Calculated properties

According to PBEsol on HSE06 geometries, N incorporated on the O sublattice (N_O) in zincite (ZnO) (charge 0, spin 1/2, about Cs symmetry, nucleus: Zn with 3 O at 1.96 to 1.98 Å and 1 N at 2.01 Å, 2.01 Å from the atom with the most spin) (remark: its structure isn't quite that of the measured centre) has a ⁶⁷Zn quadrupolar coupling constant CQ of -9.29 MHz and a Voronoi spin population of the atom of 0.043 electrons.